Relaxed structures from a DFT study of these cases:
- C on N's site with added H near the interface of pseudomorphic Al0.25Ga0.75N on GaN(0001)
- C on N's site near the interface of pseudomorphic Al0.25Ga0.75N on GaN(0001)

They can include metastable forms and reference structures, such as a clean host or a free molecule. Learned potentials proposed many of the starting structures, and made any amorphous part.

A periodic cell (Al20CGa140HN159, charge +2, net moment 2 μB), relaxed in r2SCAN:
321
Lattice="12.7344 0 0 0 11.0283 0 0 0 25.7721" pbc="T T T"
N -0.001 1.836 0.709
N 3.184 1.836 0.665
N 6.366 1.838 0.711
N 9.55 1.835 0.664
N 1.59 4.592 0.709
N 4.777 4.592 0.71
N 7.956 4.592 0.709
N 11.143 4.592 0.708
N 6.367 7.35 0.666
N 0 7.351 0.664
N 3.184 7.352 0.709
N 9.549 7.352 0.709
N 1.593 10.105 0.71
N 4.773 10.107 0.711
N 7.96 10.106 0.71
N 11.14 10.105 0.709
Ga 1.6 0.919 1.33
Ga 4.771 0.92 1.333
Ga 7.965 0.92 1.333
Ga 11.137 0.918 1.33
Ga 0.001 3.673 1.339
Ga 3.185 3.667 1.33
Ga 6.368 3.674 1.344
Ga 9.551 3.667 1.329
Ga 1.588 6.435 1.329
Ga 4.782 6.434 1.332
Ga 7.955 6.433 1.332
Ga 11.149 6.435 1.329
Ga 0.001 9.182 1.332
Ga 3.186 9.187 1.344
Ga 6.368 9.181 1.332
Ga 9.552 9.187 1.343
N 1.595 0.915 3.286
N 4.771 0.918 3.291
N 7.958 0.918 3.29
N 11.135 0.915 3.285
N 3.182 3.671 3.287
N 6.364 3.675 3.297
N 9.546 3.67 3.286
N 12.732 3.671 3.29
N 1.587 6.434 3.285
N 4.775 6.432 3.289
N 7.954 6.431 3.289
N 11.142 6.434 3.284
N 3.182 9.187 3.297
N 6.364 9.185 3.289
N 9.547 9.187 3.296
N 12.732 9.186 3.29
Ga 3.179 1.836 3.93
Ga 6.363 1.836 3.925
Ga 9.547 1.836 3.929
Ga 12.729 1.829 3.917
Ga 1.587 4.594 3.916
Ga 4.769 4.593 3.926
Ga 7.956 4.593 3.925
Ga 11.137 4.594 3.913
Ga 3.179 7.348 3.925
Ga 9.546 7.348 3.924
Ga 12.73 7.349 3.928
Ga 6.363 7.35 3.929
Ga 1.587 10.106 3.926
Ga 4.773 10.108 3.926
Ga 7.953 10.107 3.925
Ga 11.138 10.106 3.925
N 3.178 1.837 5.889
N 6.365 1.837 5.88
N 9.551 1.836 5.888
N 12.731 1.818 5.864
N 1.592 4.598 5.863
N 4.771 4.592 5.883
N 7.957 4.592 5.883
N 11.135 4.598 5.86
N 3.183 7.349 5.88
N 9.547 7.348 5.879
N 12.732 7.348 5.883
N 6.365 7.35 5.883
N 1.591 10.103 5.883
N 4.775 10.108 5.88
N 7.955 10.108 5.88
N 11.139 10.101 5.883
Ga 1.589 0.912 6.511
Ga 4.776 0.917 6.515
Ga 7.955 0.917 6.514
Ga 11.141 0.91 6.51
Ga 3.173 3.681 6.513
Ga 6.365 3.674 6.515
Ga 9.557 3.68 6.51
Ga 12.729 3.67 6.514
Ga 1.592 6.429 6.517
Ga 4.775 6.431 6.518
Ga 7.957 6.43 6.517
Ga 11.141 6.429 6.513
Ga -0.001 9.184 6.515
Ga 3.188 9.186 6.516
Ga 6.366 9.189 6.518
Ga 9.545 9.184 6.514
N 1.598 0.889 8.491
N 4.773 0.923 8.469
N 7.955 0.922 8.469
N 11.127 0.884 8.49
C 0.006 3.647 8.488
N 3.169 3.683 8.473
N 6.365 3.676 8.474
N 9.562 3.683 8.472
N 4.777 6.433 8.473
N 7.955 6.431 8.472
N 1.602 6.46 8.474
N 11.133 6.455 8.472
N 3.194 9.19 8.472
N 6.365 9.192 8.473
N 9.536 9.185 8.471
N 12.732 9.186 8.472
Ga 12.726 1.802 9.028
Ga 3.185 1.844 9.099
Ga 6.364 1.838 9.11
Ga 9.542 1.841 9.098
Ga 1.599 4.647 9.146
Ga 4.775 4.604 9.119
Ga 7.951 4.603 9.118
Ga 11.122 4.646 9.143
Ga 0 7.356 9.115
Ga 3.197 7.36 9.116
Ga 6.365 7.356 9.113
Ga 9.533 7.357 9.115
Ga 1.596 10.08 9.107
Ga 4.779 10.115 9.113
Ga 7.951 10.113 9.112
Ga 11.133 10.077 9.106
N 9.517 1.852 11.05
N 6.366 1.844 11.062
N 3.215 1.853 11.051
N 1.62 4.629 11.092
N 4.776 4.599 11.068
N 7.959 4.598 11.068
N 11.118 4.625 11.087
N 9.54 7.348 11.067
N 0 7.358 11.068
N 3.195 7.351 11.069
N 6.367 7.354 11.063
N 1.6 10.085 11.062
N 4.78 10.116 11.068
N 7.953 10.115 11.067
N 11.133 10.083 11.062
N 0.001 1.838 11.194
Ga 1.739 0.849 11.705
Ga 10.99 0.845 11.703
Ga 4.798 0.921 11.716
Ga 7.933 0.92 11.716
Ga 3.196 3.683 11.729
Ga 6.367 3.679 11.706
Ga 9.539 3.682 11.727
Ga 0.003 3.789 11.698
Ga 4.783 6.434 11.719
Ga 7.951 6.433 11.718
Ga 1.601 6.466 11.732
Ga 11.136 6.465 11.73
Ga 0 9.188 11.724
Ga 3.206 9.175 11.709
Ga 6.366 9.187 11.715
Ga 9.527 9.173 11.708
H 12.723 1.691 12.209
N 0 3.68 13.643
N 6.367 3.679 13.646
N 3.185 9.194 13.648
N 9.549 9.193 13.648
N 1.624 0.94 13.659
N 4.745 0.94 13.668
N 7.989 0.94 13.668
N 11.11 0.939 13.657
N 3.185 3.642 13.676
N 9.55 3.642 13.675
N 1.561 6.46 13.681
N 4.806 6.453 13.672
N 7.928 6.453 13.671
N 11.173 6.459 13.679
N -0.001 9.16 13.673
N 6.367 9.157 13.669
Ga 0 1.848 14.342
Al 3.189 1.843 14.287
Ga 6.367 1.843 14.297
Al 9.545 1.843 14.286
Ga 1.595 4.602 14.299
Ga 4.779 4.599 14.298
Ga 7.955 4.599 14.298
Ga 11.14 4.602 14.299
Al 0 7.357 14.29
Ga 3.188 7.356 14.301
Al 6.367 7.355 14.282
Ga 9.546 7.355 14.301
Ga 1.594 10.107 14.3
Ga 4.778 10.112 14.296
Ga 7.956 10.111 14.296
Ga 11.14 10.106 14.3
N 3.182 1.839 16.173
N 9.552 1.839 16.172
N 6.367 1.876 16.246
N 1.56 4.579 16.248
N 4.806 4.579 16.248
N 7.928 4.579 16.247
N 11.174 4.579 16.247
N 0 7.356 16.176
N 3.185 7.39 16.25
N 6.367 7.354 16.171
N 9.55 7.39 16.249
N 1.623 10.095 16.247
N 4.745 10.094 16.246
N 7.99 10.094 16.245
N 11.111 10.094 16.247
N 0 1.875 16.262
Ga 1.605 0.921 16.865
Ga 4.771 0.924 16.856
Ga 7.963 0.924 16.855
Ga 11.129 0.921 16.864
Al 0 3.685 16.859
Ga 3.184 3.672 16.857
Al 6.367 3.678 16.851
Ga 9.55 3.671 16.857
Ga 1.586 6.44 16.857
Ga 4.783 6.439 16.856
Ga 7.951 6.439 16.856
Ga 11.148 6.44 16.857
Ga 0 9.185 16.859
Al 3.185 9.192 16.852
Ga 6.367 9.184 16.855
Al 9.549 9.192 16.851
N -0.001 3.678 18.744
N 6.367 3.677 18.74
N 3.183 9.192 18.74
N 9.55 9.192 18.74
N 1.624 0.939 18.813
N 4.742 0.939 18.808
N 7.991 0.939 18.808
N 11.109 0.939 18.812
N 3.183 3.639 18.809
N 9.55 3.639 18.809
N 1.559 6.453 18.81
N 4.808 6.453 18.809
N 7.925 6.453 18.809
N 11.175 6.453 18.81
N -0.001 9.154 18.81
N 6.367 9.153 18.808
Ga -0.001 1.846 19.416
Al 3.184 1.839 19.414
Ga 6.367 1.846 19.413
Al 9.549 1.839 19.414
Ga 1.587 4.594 19.415
Ga 4.781 4.593 19.413
Ga 7.952 4.593 19.413
Ga 11.146 4.593 19.415
Al -0.001 7.353 19.412
Ga 3.184 7.36 19.413
Al 6.367 7.353 19.412
Ga 9.549 7.36 19.413
Ga 1.597 10.106 19.416
Ga 4.769 10.107 19.413
Ga 7.963 10.107 19.413
Ga 11.136 10.106 19.416
N 3.184 1.838 21.302
N 9.55 1.838 21.302
N 0 7.352 21.301
N 6.367 7.352 21.301
N 0 1.875 21.372
N 6.367 1.875 21.37
N 1.559 4.576 21.372
N 4.808 4.576 21.371
N 7.926 4.576 21.37
N 11.175 4.576 21.372
N 3.183 7.39 21.371
N 9.55 7.39 21.37
N 1.624 10.09 21.372
N 4.742 10.09 21.371
N 7.991 10.09 21.37
N 11.109 10.09 21.372
Ga 1.598 0.922 21.971
Ga 4.769 0.922 21.971
Ga 7.964 0.922 21.97
Ga 11.136 0.922 21.971
Al 0 3.676 21.972
Ga 3.184 3.668 21.971
Al 6.367 3.675 21.971
Ga 9.55 3.668 21.971
Ga 1.586 6.437 21.971
Ga 4.782 6.436 21.97
Ga 7.952 6.436 21.97
Ga 11.148 6.437 21.97
Ga 0 9.182 21.971
Al 3.184 9.19 21.972
Ga 6.367 9.182 21.97
Al 9.55 9.19 21.972
N 1.625 0.938 23.93
N 4.739 0.938 23.93
N 7.991 0.938 23.929
N 11.106 0.938 23.93
N 3.182 3.635 23.93
N 9.548 3.635 23.929
N 6.365 3.675 23.867
N 12.732 3.675 23.867
N 1.556 6.452 23.929
N 4.808 6.452 23.929
N 7.922 6.452 23.929
N 11.175 6.453 23.929
N 6.365 9.149 23.93
N 12.732 9.15 23.929
N 3.182 9.189 23.867
N 9.548 9.189 23.867
Al 3.182 1.837 24.535
Ga 6.364 1.841 24.526
Al 9.548 1.837 24.534
Ga 12.732 1.84 24.525
Ga 1.586 4.592 24.525
Ga 4.777 4.592 24.525
Ga 7.953 4.593 24.525
Ga 11.143 4.592 24.524
Ga 3.182 7.355 24.525
Al 6.365 7.351 24.535
Ga 9.547 7.355 24.525
Al 12.732 7.352 24.534
Ga 1.593 10.106 24.526
Ga 4.77 10.107 24.526
Ga 7.96 10.106 24.526
Ga 11.136 10.106 24.525

A periodic cell (Al20CGa140HN159, charge +1, net moment 1 μB), relaxed in r2SCAN:
321
Lattice="12.7344 0 0 0 11.0283 0 0 0 25.7721" pbc="T T T"
N 0.011 1.832 0.715
N 3.197 1.831 0.665
N 6.382 1.835 0.711
N 9.563 1.833 0.671
N 1.601 4.589 0.711
N 4.793 4.589 0.709
N 7.971 4.588 0.716
N 11.156 4.587 0.716
N 0.009 7.344 0.668
N 3.195 7.345 0.709
N 6.38 7.346 0.668
N 9.562 7.347 0.718
N 1.604 10.099 0.713
N 4.787 10.1 0.708
N 7.972 10.102 0.715
N 11.149 10.102 0.713
Ga 1.611 0.913 1.325
Ga 4.787 0.913 1.323
Ga 7.977 0.915 1.334
Ga 11.147 0.914 1.331
Ga 0.013 3.669 1.341
Ga 3.199 3.667 1.321
Ga 6.381 3.67 1.344
Ga 9.563 3.664 1.336
Ga 1.598 6.432 1.329
Ga 4.793 6.43 1.331
Ga 7.965 6.43 1.336
Ga 11.158 6.428 1.335
Ga 0.007 9.175 1.328
Ga 3.199 9.181 1.336
Ga 6.379 9.177 1.333
Ga 9.561 9.183 1.348
N 1.615 0.908 3.289
N 4.799 0.909 3.28
N 7.98 0.913 3.295
N 11.153 0.911 3.294
N 0.018 3.666 3.3
N 3.205 3.673 3.276
N 6.386 3.67 3.299
N 9.568 3.667 3.3
N 1.603 6.431 3.288
N 4.793 6.428 3.29
N 7.971 6.427 3.296
N 11.157 6.423 3.299
N 0.006 9.176 3.287
N 3.204 9.177 3.288
N 6.382 9.18 3.292
N 9.564 9.181 3.304
Ga 0.016 1.823 3.905
Ga 3.217 1.838 3.893
Ga 6.387 1.832 3.919
Ga 9.566 1.831 3.934
Ga 1.616 4.591 3.906
Ga 4.795 4.591 3.92
Ga 7.976 4.59 3.929
Ga 11.162 4.585 3.923
Ga 0.012 7.343 3.93
Ga 3.2 7.342 3.921
Ga 6.381 7.346 3.929
Ga 9.563 7.343 3.93
Ga 1.607 10.083 3.895
Ga 4.792 10.101 3.919
Ga 7.971 10.101 3.926
Ga 11.154 10.101 3.927
N 3.231 1.842 5.846
N 0.034 1.804 5.874
N 6.391 1.836 5.877
N 9.572 1.834 5.895
N 1.622 4.592 5.861
N 4.797 4.591 5.88
N 7.979 4.59 5.89
N 11.166 4.582 5.896
N 0.01 7.342 5.891
N 3.199 7.341 5.88
N 6.38 7.347 5.886
N 9.563 7.343 5.889
N 1.608 10.066 5.851
N 4.788 10.103 5.88
N 7.97 10.102 5.885
N 11.152 10.104 5.891
Ga 1.66 0.874 6.385
Ga 4.807 0.912 6.505
Ga 7.972 0.911 6.512
Ga 11.162 0.911 6.517
Ga 0.053 3.652 6.496
Ga 3.208 3.672 6.502
Ga 6.385 3.671 6.517
Ga 9.567 3.672 6.532
Ga 1.606 6.427 6.513
Ga 4.79 6.427 6.516
Ga 7.969 6.428 6.523
Ga 11.153 6.426 6.528
Ga 0.007 9.182 6.514
Ga 3.202 9.174 6.511
Ga 6.378 9.184 6.518
Ga 9.558 9.182 6.523
N 1.796 0.854 8.358
H 1.151 1.642 8.425
N 4.82 0.91 8.463
N 7.935 0.907 8.469
N 11.059 0.875 8.487
N 3.197 3.678 8.467
N 6.365 3.676 8.479
N 9.534 3.68 8.492
C 12.711 3.662 8.495
N 4.775 6.438 8.474
N 7.953 6.433 8.48
N 1.602 6.452 8.474
N 11.126 6.465 8.483
N 3.181 9.201 8.474
N 6.363 9.185 8.475
N 9.534 9.186 8.482
N 12.726 9.201 8.476
Ga 6.374 1.841 9.121
Ga 9.466 1.839 9.124
Ga 3.292 1.857 9.12
Ga 1.615 4.625 9.114
Ga 4.784 4.612 9.117
Ga 7.946 4.606 9.128
Ga 3.192 7.364 9.115
Ga 6.365 7.354 9.117
Ga 9.531 7.359 9.127
Ga 12.733 7.356 9.116
Ga 1.581 10.085 9.121
Ga 4.781 10.107 9.114
Ga 7.945 10.103 9.122
Ga 11.12 10.079 9.137
Ga 11.117 4.65 9.153
Ga 12.297 1.998 9.323
N 3.172 1.84 11.057
N 6.353 1.839 11.075
N 9.532 1.84 11.078
N 1.58 4.599 11.076
N 4.759 4.6 11.07
N 7.944 4.599 11.08
N 11.11 4.614 11.111
N 3.173 7.355 11.07
N 6.355 7.354 11.069
N 9.533 7.353 11.08
N 12.722 7.358 11.069
N 1.573 10.121 11.063
N 4.766 10.114 11.069
N 7.942 10.114 11.076
N 11.126 10.105 11.088
N 12.679 1.83 11.157
Ga 1.585 0.92 11.713
Ga 4.766 0.917 11.723
Ga 7.937 0.919 11.73
Ga 3.176 3.675 11.718
Ga 6.352 3.679 11.711
Ga 9.527 3.68 11.738
Ga 12.714 3.711 11.745
Ga 1.579 6.447 11.719
Ga 4.765 6.438 11.718
Ga 7.942 6.435 11.725
Ga 11.125 6.452 11.736
Ga 3.174 9.196 11.704
Ga 6.354 9.188 11.719
Ga 9.527 9.186 11.718
Ga 12.721 9.191 11.725
Ga 11.082 0.888 11.782
N 3.169 9.194 13.646
N 1.608 0.942 13.666
N 4.73 0.938 13.674
N 7.974 0.938 13.682
N 11.088 0.932 13.712
N 3.17 3.642 13.671
N 9.535 3.639 13.689
N 6.352 3.677 13.653
N 12.72 3.683 13.672
N 1.549 6.453 13.673
N 4.794 6.453 13.673
N 7.915 6.452 13.679
N 11.161 6.459 13.687
N 6.354 9.156 13.675
N 9.535 9.191 13.659
N 12.723 9.158 13.678
Al 3.171 1.84 14.284
Ga 6.352 1.841 14.301
Al 9.528 1.841 14.305
Ga 12.722 1.839 14.305
Ga 1.584 4.6 14.306
Ga 4.764 4.598 14.297
Ga 7.942 4.597 14.304
Ga 11.124 4.602 14.309
Ga 3.174 7.356 14.295
Al 6.355 7.354 14.285
Ga 9.535 7.354 14.306
Al 12.724 7.355 14.29
Ga 1.581 10.112 14.298
Ga 4.763 10.11 14.297
Ga 7.944 10.109 14.304
Ga 11.128 10.098 14.315
N 3.174 1.839 16.172
N 9.539 1.839 16.189
N 4.797 4.577 16.248
N 3.175 7.389 16.247
N 6.358 7.352 16.174
N 12.728 7.353 16.178
N 1.615 10.093 16.248
N 4.735 10.092 16.247
N 6.357 1.874 16.251
N 12.726 1.873 16.253
N 1.554 4.578 16.253
N 7.917 4.578 16.254
N 11.163 4.579 16.257
N 9.541 7.388 16.255
N 7.981 10.091 16.254
N 11.103 10.088 16.26
Ga 1.59 0.923 16.86
Ga 4.759 0.922 16.858
Ga 7.953 0.921 16.865
Ga 11.127 0.922 16.863
Ga 3.176 3.668 16.86
Al 6.357 3.676 16.855
Ga 9.54 3.671 16.865
Al 12.726 3.677 16.856
Ga 1.579 6.438 16.861
Ga 4.773 6.437 16.857
Ga 7.943 6.437 16.861
Ga 11.141 6.439 16.862
Al 3.176 9.191 16.852
Ga 6.358 9.182 16.859
Al 9.54 9.189 16.86
Ga 12.729 9.182 16.863
N 6.363 3.674 18.743
N 12.731 3.674 18.744
N 3.179 9.189 18.741
N 9.546 9.188 18.747
N 1.621 0.937 18.812
N 4.738 0.936 18.81
N 7.987 0.936 18.815
N 11.106 0.936 18.815
N 3.18 3.636 18.811
N 9.546 3.637 18.816
N 1.556 6.45 18.812
N 4.804 6.451 18.81
N 7.922 6.45 18.813
N 11.172 6.451 18.814
N 6.363 9.15 18.811
N 12.732 9.15 18.814
Al 3.181 1.836 19.417
Ga 6.363 1.843 19.419
Al 9.547 1.836 19.418
Ga 12.731 1.843 19.419
Ga 1.583 4.59 19.418
Ga 4.778 4.59 19.418
Ga 7.949 4.59 19.42
Ga 11.145 4.59 19.42
Ga 3.181 7.357 19.417
Al 6.364 7.35 19.416
Ga 9.547 7.357 19.42
Al 12.732 7.35 19.418
Ga 1.595 10.104 19.419
Ga 4.766 10.104 19.417
Ga 7.96 10.104 19.42
Ga 11.133 10.104 19.42
N 3.185 1.835 21.304
N 9.552 1.835 21.305
N 0.001 7.349 21.305
N 6.369 7.349 21.303
N 0.002 1.872 21.375
N 6.369 1.873 21.374
N 1.56 4.572 21.373
N 4.81 4.573 21.373
N 7.928 4.573 21.375
N 11.177 4.573 21.375
N 3.185 7.387 21.372
N 9.552 7.386 21.375
N 1.626 10.087 21.374
N 4.744 10.087 21.372
N 7.993 10.087 21.375
N 11.111 10.087 21.375
Ga 1.6 0.919 21.976
Ga 4.771 0.919 21.975
Ga 7.967 0.919 21.977
Ga 11.138 0.919 21.977
Al 0.002 3.672 21.977
Ga 3.186 3.665 21.975
Al 6.37 3.673 21.977
Ga 9.553 3.665 21.977
Ga 1.587 6.433 21.975
Ga 4.784 6.434 21.975
Ga 7.954 6.433 21.977
Ga 11.15 6.433 21.977
Ga 0.002 9.179 21.977
Al 3.186 9.187 21.976
Ga 6.369 9.179 21.976
Al 9.552 9.186 21.978
N 1.633 0.934 23.933
N 4.749 0.934 23.931
N 8.002 0.934 23.933
N 11.114 0.934 23.934
N 3.191 3.631 23.932
N 9.557 3.631 23.934
N 0.006 3.671 23.87
N 6.375 3.671 23.869
N 1.563 6.448 23.931
N 4.818 6.449 23.93
N 7.931 6.448 23.934
N 11.183 6.448 23.934
N 0.006 9.145 23.933
N 6.375 9.144 23.931
N 3.19 9.185 23.868
N 9.557 9.184 23.871
Ga 0.007 1.836 24.531
Al 3.192 1.832 24.537
Ga 6.376 1.838 24.53
Al 9.558 1.833 24.541
Ga 1.595 4.588 24.529
Ga 4.788 4.589 24.528
Ga 7.963 4.588 24.532
Ga 11.153 4.588 24.532
Al 0.006 7.346 24.539
Al 6.375 7.347 24.541
Ga 3.191 7.35 24.528
Ga 9.558 7.351 24.534
Ga 1.602 10.101 24.529
Ga 4.78 10.101 24.527
Ga 7.97 10.102 24.532
Ga 11.145 10.102 24.531

A periodic cell (Al20CGa140HN159, charge +1, net moment 1 μB), relaxed in r2SCAN:
321
Lattice="12.7344 0 0 0 11.0283 0 0 0 25.7721" pbc="T T T"
N 0.008 1.832 0.711
N 3.195 1.829 0.666
N 6.38 1.831 0.709
N 9.56 1.831 0.668
N 1.602 4.587 0.714
N 4.79 4.588 0.713
N 7.971 4.588 0.713
N 11.155 4.587 0.715
N 0.008 7.344 0.67
N 3.192 7.347 0.711
N 6.379 7.345 0.667
N 9.561 7.346 0.716
N 1.602 10.096 0.71
N 4.784 10.097 0.71
N 7.971 10.101 0.714
N 11.15 10.099 0.714
Ga 1.606 0.91 1.321
Ga 4.785 0.911 1.324
Ga 7.975 0.913 1.333
Ga 11.145 0.913 1.33
Ga 0.011 3.667 1.34
Ga 3.197 3.661 1.326
Ga 6.383 3.666 1.338
Ga 9.563 3.662 1.333
Ga 1.597 6.43 1.331
Ga 4.791 6.432 1.327
Ga 7.964 6.428 1.335
Ga 11.157 6.427 1.335
Ga 0.008 9.176 1.334
Ga 3.193 9.182 1.343
Ga 6.379 9.176 1.332
Ga 9.56 9.182 1.347
N 1.604 0.902 3.277
N 4.795 0.903 3.281
N 7.975 0.91 3.293
N 11.149 0.909 3.288
N 0.016 3.665 3.298
N 3.204 3.66 3.289
N 6.39 3.664 3.29
N 9.567 3.665 3.295
N 1.6 6.428 3.293
N 4.789 6.432 3.285
N 7.969 6.424 3.295
N 11.155 6.423 3.299
N 0.009 9.176 3.295
N 3.195 9.179 3.298
N 6.382 9.177 3.291
N 9.561 9.178 3.302
Ga 0.013 1.819 3.907
Ga 3.2 1.809 3.895
Ga 6.382 1.827 3.92
Ga 9.563 1.828 3.93
Ga 1.611 4.587 3.906
Ga 4.804 4.593 3.895
Ga 7.977 4.587 3.925
Ga 11.159 4.582 3.922
Ga 0.009 7.342 3.933
Ga 3.195 7.343 3.924
Ga 6.381 7.344 3.928
Ga 9.561 7.341 3.93
Ga 1.602 10.096 3.92
Ga 4.791 10.095 3.92
Ga 7.97 10.1 3.926
Ga 11.151 10.1 3.924
N 3.205 1.795 5.848
N 0.016 1.816 5.861
N 6.381 1.829 5.881
N 9.564 1.832 5.889
N 1.637 4.583 5.873
N 4.821 4.599 5.852
N 7.979 4.587 5.885
N 11.163 4.584 5.891
N 0.01 7.339 5.896
N 3.191 7.341 5.888
N 6.378 7.342 5.886
N 9.562 7.341 5.89
N 1.602 10.094 5.881
N 4.79 10.089 5.878
N 7.969 10.101 5.886
N 11.149 10.101 5.883
Ga 3.253 3.64 6.387
Ga 1.606 0.904 6.503
Ga 4.799 0.894 6.506
Ga 7.972 0.91 6.52
Ga 11.154 0.912 6.514
Ga 0.043 3.646 6.5
Ga 6.391 3.667 6.514
Ga 9.565 3.668 6.525
Ga 1.604 6.42 6.516
Ga 4.785 6.428 6.512
Ga 7.968 6.423 6.521
Ga 11.15 6.421 6.53
Ga 0.006 9.187 6.51
Ga 3.195 9.182 6.517
Ga 6.381 9.178 6.518
Ga 9.558 9.182 6.52
N 3.339 3.527 8.36
H 2.331 3.676 8.433
N 1.602 0.912 8.468
N 4.815 0.875 8.465
N 7.963 0.915 8.477
N 11.136 0.915 8.475
C 0.003 3.706 8.492
N 6.349 3.674 8.476
N 9.513 3.675 8.481
N 4.76 6.432 8.475
N 7.951 6.426 8.479
N 11.126 6.446 8.49
N 1.582 6.53 8.487
N 3.191 9.201 8.479
N 6.377 9.172 8.475
N 9.545 9.189 8.48
N 12.721 9.228 8.47
Ga 3.232 1.727 9.121
Ga 6.376 1.833 9.115
Ga 9.546 1.84 9.117
Ga 12.726 1.81 9.118
Ga 4.784 4.614 9.123
Ga 7.937 4.594 9.123
Ga 11.082 4.588 9.148
Ga 6.366 7.345 9.117
Ga 3.196 7.379 9.136
Ga 9.528 7.355 9.127
Ga 12.682 7.428 9.123
Ga 1.59 10.103 9.119
Ga 4.799 10.086 9.12
Ga 7.954 10.109 9.119
Ga 11.123 10.119 9.12
Ga 1.235 4.891 9.324
N 3.18 1.844 11.059
N 6.36 1.843 11.07
N 9.541 1.848 11.07
N 12.728 1.846 11.08
N 4.753 4.604 11.065
N 7.941 4.603 11.076
N 11.108 4.613 11.109
N 3.179 7.367 11.086
N 6.356 7.355 11.069
N 9.537 7.36 11.079
N 12.722 7.369 11.076
N 1.583 10.12 11.073
N 4.776 10.118 11.074
N 7.948 10.117 11.073
N 11.135 10.122 11.074
N 1.571 4.648 11.159
Ga 1.591 0.928 11.721
Ga 4.777 0.925 11.723
Ga 7.952 0.925 11.718
Ga 11.123 0.928 11.722
Ga 3.177 3.68 11.715
Ga 6.353 3.68 11.707
Ga 9.523 3.681 11.734
Ga 12.693 3.678 11.745
Ga 4.77 6.443 11.726
Ga 7.946 6.44 11.723
Ga 11.126 6.451 11.736
Ga 3.184 9.21 11.715
Ga 6.363 9.192 11.721
Ga 9.539 9.2 11.711
Ga 12.723 9.21 11.728
Ga 1.587 6.5 11.782
N 6.354 3.684 13.649
N 1.615 0.947 13.673
N 4.737 0.946 13.674
N 7.982 0.944 13.674
N 11.104 0.947 13.676
N 3.171 3.648 13.668
N 9.536 3.647 13.686
N 12.72 3.684 13.673
N 1.553 6.474 13.712
N 4.797 6.458 13.678
N 7.92 6.458 13.677
N 11.166 6.464 13.688
N 3.178 9.202 13.656
N 6.36 9.161 13.676
N 9.543 9.199 13.653
N 12.727 9.167 13.68
Al 3.177 1.847 14.285
Ga 6.361 1.847 14.298
Al 9.54 1.845 14.288
Ga 12.726 1.842 14.307
Ga 1.583 4.604 14.305
Ga 4.766 4.602 14.299
Ga 7.945 4.603 14.301
Ga 11.126 4.607 14.308
Ga 3.185 7.369 14.314
Al 6.361 7.359 14.287
Ga 9.54 7.363 14.303
Al 12.72 7.369 14.304
Ga 1.586 10.118 14.302
Ga 4.771 10.118 14.3
Ga 7.952 10.117 14.298
Ga 11.132 10.118 14.301
N 3.179 1.845 16.173
N 9.546 1.843 16.177
N 6.363 1.88 16.248
N 4.8 4.582 16.249
N 6.362 7.357 16.176
N 12.727 7.361 16.188
N 7.985 10.097 16.25
N 12.73 1.878 16.254
N 1.556 4.584 16.253
N 7.921 4.583 16.252
N 11.166 4.584 16.256
N 3.182 7.396 16.259
N 9.544 7.394 16.253
N 1.619 10.098 16.252
N 4.741 10.098 16.25
N 11.107 10.098 16.251
Ga 1.595 0.929 16.861
Ga 4.765 0.929 16.858
Ga 7.96 0.927 16.859
Ga 11.131 0.928 16.862
Ga 3.179 3.674 16.861
Al 6.361 3.681 16.855
Ga 9.543 3.674 16.86
Al 12.729 3.682 16.856
Ga 1.581 6.444 16.862
Ga 4.779 6.441 16.862
Ga 7.947 6.442 16.86
Ga 11.141 6.444 16.865
Al 3.181 9.198 16.858
Ga 6.363 9.188 16.859
Al 9.545 9.196 16.855
Ga 12.729 9.192 16.864
N 6.365 3.678 18.742
N 12.733 3.679 18.744
N 3.182 9.194 18.745
N 9.55 9.193 18.743
N 1.624 0.941 18.813
N 4.741 0.941 18.811
N 7.99 0.94 18.811
N 11.108 0.941 18.813
N 3.182 3.64 18.812
N 9.549 3.64 18.813
N 1.558 6.455 18.814
N 4.808 6.454 18.813
N 7.925 6.454 18.812
N 11.174 6.455 18.816
N -0.001 9.156 18.815
N 6.366 9.154 18.811
Ga -0.001 1.847 19.419
Al 3.184 1.84 19.417
Ga 6.367 1.847 19.418
Al 9.55 1.84 19.417
Ga 1.585 4.594 19.419
Ga 4.78 4.594 19.419
Ga 7.952 4.594 19.418
Ga 11.147 4.594 19.419
Al -0.001 7.354 19.418
Ga 3.183 7.361 19.419
Al 6.367 7.354 19.417
Ga 9.549 7.362 19.419
Ga 1.597 10.109 19.42
Ga 4.77 10.108 19.418
Ga 7.964 10.108 19.418
Ga 11.135 10.108 19.42
N 3.187 1.837 21.304
N 9.554 1.837 21.304
N 0.003 7.351 21.305
N 6.37 7.351 21.304
N 0.003 1.875 21.374
N 6.37 1.875 21.373
N 1.562 4.575 21.374
N 4.811 4.575 21.374
N 7.929 4.575 21.373
N 11.178 4.575 21.374
N 3.187 7.389 21.374
N 9.553 7.389 21.374
N 1.627 10.089 21.375
N 4.746 10.089 21.373
N 7.995 10.089 21.373
N 11.112 10.089 21.375
Ga 1.601 0.922 21.976
Ga 4.772 0.921 21.975
Ga 7.969 0.921 21.975
Ga 11.139 0.921 21.976
Al 0.003 3.675 21.977
Ga 3.187 3.667 21.976
Al 6.371 3.675 21.977
Ga 9.554 3.667 21.976
Ga 1.588 6.436 21.976
Ga 4.785 6.436 21.976
Ga 7.956 6.435 21.976
Ga 11.152 6.436 21.977
Ga 0.002 9.181 21.977
Al 3.187 9.189 21.976
Ga 6.371 9.181 21.976
Al 9.553 9.188 21.978
N 1.633 0.934 23.933
N 4.748 0.934 23.931
N 8.001 0.934 23.931
N 11.114 0.934 23.933
N 3.191 3.632 23.933
N 9.558 3.631 23.932
N 0.006 3.672 23.87
N 6.375 3.672 23.869
N 1.563 6.449 23.933
N 4.817 6.449 23.932
N 7.932 6.449 23.933
N 11.183 6.449 23.933
N 0.005 9.144 23.933
N 6.374 9.145 23.931
N 3.19 9.185 23.868
N 9.557 9.185 23.87
Ga 0.006 1.837 24.529
Al 3.192 1.832 24.538
Ga 6.376 1.837 24.528
Al 9.558 1.833 24.54
Ga 1.595 4.588 24.53
Ga 4.787 4.589 24.529
Ga 7.964 4.589 24.53
Ga 11.153 4.588 24.531
Al 0.006 7.347 24.541
Al 6.375 7.348 24.539
Ga 3.19 7.352 24.529
Ga 9.558 7.352 24.533
Ga 1.602 10.1 24.529
Ga 4.779 10.101 24.529
Ga 7.97 10.102 24.531
Ga 11.145 10.102 24.532
